DFT results

Formula	Symmetry	System	Theory	Remark	Isotropic ⁵⁷Fe hyperfine coupling a [MHz]	Axial ⁵⁷Fe hyperfine coupling b (A∥ = a + 2b) [MHz]
β-Ga₂O₃	-	Fe–Li complex (Fe_Ga–Liᵢ), charge +1, spin 5/2, on the Ga site with 6 O at a mean 2.00 Å, about C1 symmetry, nucleus: Fe with 6 O at 1.94 to 2.15 Å, part of the defect and with the most spin	r2SCAN on HSE06 geometries	transition-metal guests' couplings missed their lab check; the orbital term is left out, and may be large	-16.6	0.13
wurtzite GaN	P6₃mc, No. 186	B–Fe complex (BGa–FeGa), charge -1, spin 2, about C1 symmetry, nucleus: Fe with 4 N at 2.04 to 2.08 Å, part of the defect and with the most spin	PBEsol on HSE06 geometries	transition-metal guests' couplings missed their lab check; the orbital term is left out, and may be large	-11.5	-4.83